First-principles data

The (0001) surface of Pt5Cu6 (space group R-3m) (slab: large) was studied in RPBE, where its adsorption energy of atomic oxygen at the GGA-RPBE level equals 0.68 eV, its E<sub>ads</sub> of OOH (RPBE) equals 3.33 eV and its ΔE(*O) − ΔE(*OOH) (GGA-RPBE) equals -2.65 eV.
Within RPBE, Pd<sub>20</sub>Sb<sub>7</sub> (space group #148) is found to have an adsorption energy of atomic oxygen at the GGA-RPBE level of 1.65 eV.
The (001) surface of Fe2CoGe (space group Pmmn) was studied in RPBE, where its adsorption energy of atomic oxygen at the GGA-RPBE level equals 0.23 eV, its adsorption energy of atomic carbon at the GGA-RPBE level equals 2.15 eV and its RPBE adsorption energy of C relative to that of O equals 1.92 eV.
Within RPBE, the (101) surface of L10 FePd (space group P4/mmm) is found to have an adsorption energy of atomic oxygen at the GGA-RPBE level of -0.054 eV.
the BaGdO<sub>3</sub>(11-20) surface (space group #167) was studied in RPBE, where its adsorption energy of atomic oxygen at the GGA-RPBE level equals 2.04 eV.
The (111) surface of HoZrPt6 (space group Fm-3m) (slab: large) was studied in RPBE, where its adsorption energy of atomic oxygen at the GGA-RPBE level equals 0.07 eV, its E<sub>ads</sub> of OH (RPBE) equals -0.62 eV and its ΔE(*O) − ΔE(*OH) (GGA-RPBE) equals 0.70 eV.
the Ge<sub>3</sub>Sb<sub>3</sub>Sc<sub>10</sub>(0001) surface (space group #189) was studied in RPBE, where its adsorption energy of atomic oxygen at the GGA-RPBE level equals -3.248 eV.
Within RPBE, the Ag<sub>2</sub>Al<sub>2</sub>La(112) surface (space group #129) is found to have an adsorption energy of atomic oxygen at the GGA-RPBE level of -1.958 eV.